First-principles data

Formula & Space group & Functional & Field gradient Vzz (Sr) [×10²¹ V/m²] & Field gradient's asymmetry (Sr) & Quadrupole coupling size (Sr) [MHz] & Highest NQR line (Sr) [MHz] & Field gradient Vzz (Pd) [×10²¹ V/m²] & Field gradient's asymmetry (Pd) \\
\hline
Pd$_{2}$Sr$_{2}$Zn & #71 & r2SCAN & 4.88 & 0.90 & 36.0 & 5.58 & -10.8 & 0.91 \\